Simulation summary

## MgO (space group Fm-3m), Os on Mg's site, charge +1, spin 1/2, about D4h symmetry, nucleus: Mg with 6 O at 2.07 to 2.13 Å, 3.02 Å from the atom with the most spin, mean of 4 alike
DD-PBE0 on HSE06 geometries results
²⁵Mg NQCC: -1.71 MHz
site spin magnetisation (Voronoi-cell integration): 0.002 electrons

## beta-Ga2O3, (Be_Ga–Mg_Ga) defect complex, charge -1, spin 1/2, on the Ga site with 4 O at a mean 1.84 Å and the Ga site with 6 O at a mean 2.00 Å, about C1 symmetry, nucleus: Mg with 6 O at 2.00 to 2.17 Å, part of the defect, 2.17 Å from the atom with the most spin
PBEsol on HSE06 geometries results
²⁵Mg NQCC: -4.54 MHz
site spin magnetisation (Voronoi-cell integration): -0.004 electrons

## zinc-blende GaAs (space group F-43m), Mg on Ga's site next to interstitial H, charge -1, spin 1/2, about Cs symmetry, nucleus: Mg with 1 H at 2.08 Å and 4 As at 2.53 to 2.58 Å, part of the defect, 2.08 Å from the atom with the most spin
PBEsol on HSE06 geometries results
remark: this charge is never the stable one; not fully relaxed
²⁵Mg NQCC: 4.35 MHz
site spin magnetisation (Voronoi-cell integration): 0.021 electrons

## α-Al2O3 (space group R-3c), (Mg_Al–Cu_i) defect complex, charge -1, spin 1/2, about C3 symmetry, nucleus: Mg with 6 O at 1.91 to 2.20 Å, part of the defect, 2.48 Å from the atom with the most spin
HSE06 hybrid DFT results
remark: this charge is never the stable one
²⁵Mg NQCC: 13.1 MHz
quadrupole asymmetry parameter: 0.00
site spin magnetisation (Voronoi-cell integration): 0.001 electrons

## 4H-SiC, (Be_Si–Mg_Si) defect complex, 4H polytype, charge -1, spin 1/2, on the hexagonal site of Si and the hexagonal site of Si, about C1 symmetry, nucleus: Mg with 4 C at 2.06 to 2.19 Å, part of the defect, 2.17 Å from the atom with the most spin
DD-PBE0 on HSE06 geometries results
remark: may be spin-contaminated
²⁵Mg NQCC: -14.2 MHz
site spin magnetisation (Voronoi-cell integration): 0.067 electrons